Simulation summary

With GGA-PBEsol, we obtain for Mg2SnO4 (P-3m1) a calculated band-gap energy of 2.1 eV. Calculations on ordered Mg0.5Hg0.5SiP2 (I-4) with GGA-PBEsol yield a calculated band-gap energy of 1.4 eV. Calculations on Ca2O4Zr (Pbam) with GGA-PBEsol yield a calculated band-gap energy of 3.8 eV. With HISS, we obtain for perovskite potassium trifluorozincate a calculated band-gap energy of 7.4 eV. With HSEsol+SOC, we obtain for NNiSiSr (P4/nmm) a calculated band-gap energy of 0.0 eV. With r²SCAN, we obtain for Ga2O8SbTa (Cmmm) a calculated band-gap energy of 2.3 eV. With HSE06, we obtain for CuPtRh2 (I-4m2) a calculated band-gap energy of 0.0 eV. Calculations on BIn2NP2 (Cm) with r2SCAN+D4 (remark: doubtful: the gap is so narrow that the bands may be crossed or inverted) yield a calculated band-gap energy of 0.0 eV. With HSE06, we obtain for PbSSeZn (P6_3mc) (at 2 GPa) a calculated band-gap energy of 1.1 eV. Calculations on Pd4VW (P4/mmm) with HISS yield a calculated band-gap energy of 0.0 eV. With PBEsol+DMFT, we obtain for FeSi4 (Fmmm) a calculated band-gap energy of 0.0 eV. Calculations on ScTeZr (P4/nmm) with HSE06 yield a calculated band-gap energy of 0.0 eV.